Calculated properties

DFT-r2SCAN run on P on Si's site with added H near the interface of HfO2/SiO2 on Si(001), 7.2 Å deep in Si, interface 1, top SiO2/Si(001) interface (remark: one site in one model; the passivant doesn't stay bonded at the defect; not checked against measurements) finished: binding energy (positive if bound) relative to interstitial H 6.5 Å into the Si (Fermi level at the VBM of Si) = -0.30 eV, binding energy (positive if bound) relative to interstitial H 6.5 Å into the Si (Fermi level at mid-gap of Si) = 0.25 eV, binding energy (positive if bound) relative to interstitial H 6.5 Å into the Si (Fermi level at the CBM of Si) = 0.62 eV
DFT-HSE06 run on a Si dangling bond (backed by two Si and one O) with added H near the interface of Hf0.5Zr0.5O2/SiO2 on Si(001), 0.5 Å into the Si from interface 4, the lower (001) face of Si against SiO2 (remark: one site in one model; a lower structure may be missing; this method missed its lab check) finished: binding energy (positive if bound) relative to interstitial H 6.5 Å into the Si (Fermi level at the VBM of Si) = 1.95 eV, binding energy (positive if bound) relative to interstitial H 6.5 Å into the Si (Fermi level at mid-gap of Si) = 2.76 eV, binding energy (positive if bound) relative to interstitial H 6.5 Å into the Si (Fermi level at the CBM of Si) = 2.57 eV